First-principles data

As$_4$Ca$_5$P$_4$ [C2/m], neutral vacant arsenic site, supercell of 26 atoms
functional: DFT-HSE06
calculated width of the largest electronic gap close to E$_F$: 1.179 eV
calculated gap between the highest occupied and lowest unoccupied levels: 0.000 eV

Al$_4$Au$_3$Ca$_2$In [P$\bar{4}$m2], neutral indium antisite on the gold site (4-fold site), 30-atom simulation cell, with respect to the elemental phases
functional: DFT-PBEsol
ΔE$_f$: 0.8 eV

Au$_3$Pt, (110) film, ~8 Å thick ({100} of the parent cubic lattice), outermost Au replaced by Ag
functional: DFT-r2SCAN
vacuum work function: 4.6 eV

SrCuInS3 [P21/m], (001) surface, 8.1 Å film
functional: DFT-HSE06
calculated electronic band gap: 1.5 eV

BaCaIr$_2$N$_2$ [P$\bar{4}$m2], neutral iridium self-interstitial, supercell of 24 atoms
functional: DFT-HSE06
DOS within ~0.4 eV of E$_F$: 0.220 states/eV per atom

AlBiO$_3$ [Pcca], (001)-oriented surface, film 9.8 angstroms in thickness
functional: DFT-PBEsol
ionization energy: 5.8 eV

GaIn$_2$N$_5$Sc$_2$ [R$\bar{3}$m], neutral vacant nitrogen site (next to 6 In), supercell of 30 atoms
functional: DFT-r2SCAN
mean radial shift ⟨Δr⟩ of the defect's first neighbours (negative if inward): -0.012 Å
maximum host-atom displacement: 0.020 Å

AsCaZn [C2/m]
functional: r2SCAN+rVV10
calculated electronic band gap: 0.6 eV

ordered Mn$_2$Ga$_{0.5}$Al$_{0.5}$ [Cmmm]
functional: DFT-PBEsol
bulk elastic modulus: 230 GPa

Ca$_2$Mg$_5$Y [I4/mmm]
functional: PET-OMAD-S (machine-learned potential)
remark: without LO-TO splitting
top zone-centre optical mode: 219 1/cm

ordered InAs$_{0.5}$Sb$_{0.5}$ [P1], antimony-site tin (site 1 of 2), 1 out of 8
functional: DFT (LDA)
remark: doubtful: it includes the strain energy of another functional's geometry
energy of substitution: 0.8 eV

Mg4ZrNb3N8 [R-3m], neutral Zr-on-Mg antisite (site 1 of 2), 32-atom cell, from the pure elements
functional: DFT-HSE06
remark: doubtful: it includes the strain energy of another functional's geometry
ΔE$_f$: -1.6 eV

Ba$_2$Cd$_2$Cu$_2$S$_5$ [C2/m]
functional: BEEF-vdW
remark: doubtful: it includes the strain energy of another functional's geometry
E$_f$: -1.1 eV/atom

Cd2HgZnTe4 [Pmm2]
functional: DFT-HSE06
calculated width of the largest electronic gap close to E$_F$: 1.201 eV
calculated gap between the highest occupied and lowest unoccupied levels: 1.201 eV

Ta3In [P4/mmm], (110) surface, 7.2 Å film
functional: DFT-r2SCAN
DOS within ~0.2 eV of E$_F$: 0.856 states/eV per atom

GeNiPd [P4/nmm], neutral palladium antisite on the nickel site, supercell of 24 atoms
functional: DFT-r2SCAN
mean radial shift ⟨Δr⟩ of the defect's first neighbours (negative if inward): 0.046 Å
maximum host-atom displacement: 0.078 Å

ZrVCo [Imma]
functional: DFT-r2SCAN
mean interatomic distance between zirconium and its 15 nearest neighbouring atoms: 2.967 Å

CaPt6B2 [P-31m], neutral C interstitial, 27-atom cell
functional: DFT-r2SCAN
maximum host-atom displacement: 0.106 Å

Cl$_4$CsCu$_2$Tl [I222], (010)-oriented surface, film 4.0 angstroms in thickness
functional: HISS
calculated direct band gap: 5.223 eV

Ca$_3$NaO$_6$Ru [R$\bar{3}$c], ruthenium-site iridium, 1 out of 4
functional: vdW-DF2
remark: not the ground state; doubtful: the moment doesn't fit the electron count, so bands are partly filled on this k-mesh
net spin magnetisation per cell: 8.603 Bohr magnetons
largest on-site spin moment: 1.893 Bohr magnetons

Fr$_2$I$_5$Tl$_3$ [C2/m], (010)-oriented surface, film 5.1 angstroms in thickness
functional: DFT-PBEsol
E$_{surf}$: 0.1 J m-2

CuGaMg$_4$ [C2/c], (001)-oriented surface, film 9.5 angstroms in thickness
functional: LDA (VWN)
remark: doubtful: it includes the strain energy of another functional's geometry
E$_{surf}$: 1.0 J m-2

InLaSe$_3$Zn [P2$_1$/m]
functional: DFT-HSE06
mean nearest-neighbour (NN) separation for selenium: 2.651 Å

AlGe$_2$LaTi [I$\bar{4}$m2], titanium-site tungsten, 1 out of 5
functional: r2SCAN+D3(BJ)-ATM
remark: doubtful: it includes the strain energy of another functional's geometry
energy of substitution: 2.0 eV

CdO [P63/mmc], (10-11) surface, 8.2 Å film
functional: DFT-HSE06
CBM depth below vacuum: 5.2 eV

rhombohedral Sb2Te3 [R-3m]
functional: PBE0
calculated width of the largest electronic gap close to E$_F$: 0.914 eV
calculated gap between the highest occupied and lowest unoccupied levels: 0.914 eV
experiment: band gap = 0.3 eV (rhombohedral)

HfTiCu [P4/nmm], (110) surface, 10.8 Å film
functional: DFT-r2SCAN
DOS within ~0.2 eV of E$_F$: 0.992 states/eV per atom

CuPd$_2$Sn [P4/mmm], neutral copper antisite on the tin site, supercell of 32 atoms
functional: rMS-RPBEl
DOS within ~0.4 eV of E$_F$: 0.395 states/eV per atom

As$_3$Cd$_4$K [R$\bar{3}$m], arsenic-site sulfur (8-fold site), 1 out of 12
functional: DFT-r2SCAN
energy of substitution: -0.2 eV

Sn3Br2I4 [P-3m1]
functional: DFT-HSE06
calculated width of the largest electronic gap close to E$_F$: 2.264 eV
calculated gap between the highest occupied and lowest unoccupied levels: 2.264 eV

Pd2TeSeO6 [Cm]
functional: rVV10
remark: doubtful
m$_e$*: 1.02 m₀

Al$_4$As$_2$GaSb$_3$ [R3m]
functional: DFT-HSE06
calculated width of the largest electronic gap close to E$_F$: 0.982 eV
calculated gap between the highest occupied and lowest unoccupied levels: 0.982 eV